Simulation summary

Formula	Case	Functional	Remark	Initial-state Zn 2p binding energy shift due to the defect, for a single atom 1.7 Å from the defect centre [eV]	Initial-state In 3d binding energy shift due to the defect, for a single atom 1.9 Å from the defect centre [eV]	Initial-state Hf 4f binding energy shift due to the defect, for a single atom 2.3 Å from the defect centre [eV]	Initial-state O 1s binding energy shift due to the defect, for a single atom 2.4 Å from the defect centre [eV]	Initial-state O 1s binding energy shift due to the defect, for a single atom 2.5 Å from the defect centre [eV]	Initial-state Hf 4f binding energy shift due to the defect, for a single atom 2.6 Å from the defect centre [eV]
amorphous In₃GaZn₂O₈ with an amorphous HfO₂ overlayer	O vacancy (charge 0; 0.4 Å into the amorphous HfO2 from the interface; nearest its centre are Zn at 1.7 Å, In at 1.9 Å and Hf at 2.3 Å) in a stack	PBEsol on HSE06 geometries	atoms' shifts narrowly missed their lab check; one small model of the interface	0.22	-0.24	-0.02	-0.11	-0.02	-0.23